Simulation summary

## trigonal HfSn4S4Se6 (No. 156)
optPBE-vdW results
calculated E_g (direct): 0.840 eV

## monoclinic cadmium aluminate (No. 11), -1% equibiaxial strain in (001)
SCAN results
calculated E_g (direct): 3.020 eV